Simulation summary

orthorhombic GaGeSc₂(100) slab (Amm2, No. 38), terminated by ScGa over ScGe by r2SCAN => work function Φ 4.03 eV
rhombohedral BMg₂(0001) slab (R3m, No. 160), terminated by Mg over Mg and 2 B by r2SCAN => work function Φ 4.01 eV
Y2FeGa8 (P4/mmm), (001) surface, ending in 2 Ga over Fe by r2SCAN => work function Φ 4.14 eV
Zr5Te4 (I4/m), (110) surface, ending in Te over Zr by r2SCAN => work function Φ 3.57 eV
tetragonal AlCo₂GaHf₂Ir₂(101) slab (P4̄m2, No. 115), terminated by 2 Co over GaAl by r2SCAN => work function Φ 3.72 eV
tetragonal PdSn₃Sr(112) slab (I4mm, No. 107), terminated by Sn over SrSn₂ by r2SCAN => work function Φ 3.90 eV
La2NiSb (Pnma), (001) surface, ending in La over Sb by r2SCAN+rVV10 => work function Φ 2.87 eV
tetragonal Ba₂Ge₄IrRh₃(101) slab (P4̄m2, No. 115), terminated by 2 Ge over RhIr by r2SCAN => work function Φ 4.22 eV
hexagonal FeGa₂Zr₆(0001) slab (P6̄2m, No. 189), terminated by Zr₃Ga₂ over Zr₃Fe by r2SCAN => work function Φ 3.42 eV
hexagonal PTi₂(0001) slab (P6̄2m, No. 189), terminated by Ti₃P over Ti₃P₂ by r2SCAN => work function Φ 3.38 eV
Zr5Pd9P7 (Amm2), (011) surface, ending in half a plane of P over Pd by r2SCAN => work function Φ 4.99 eV
Rh2IrGa3 (P4/mmm), (103) surface, ending in Rh2IrGa3 over Rh2IrGa3 by r2SCAN => work function Φ 4.97 eV
rhombohedral GeN₃Sr₃(0001) slab (R3̄, No. 148), terminated by 3 Sr over Ge by r2SCAN => work function Φ 2.26 eV
orthorhombic CrN₂Zn(001) slab (Pna2₁, No. 33), terminated by ZnCr over N by r2SCAN => work function Φ 2.91 eV
orthorhombic KO₁₀V₄(021) slab (Cmcm, No. 63), terminated by O over V by r2SCAN => work function Φ 7.07 eV
tetragonal As₂NbSi₂Ta(100) slab (P4mm, No. 99), terminated by TaSiAs over NbSiAs by r2SCAN => work function Φ 4.54 eV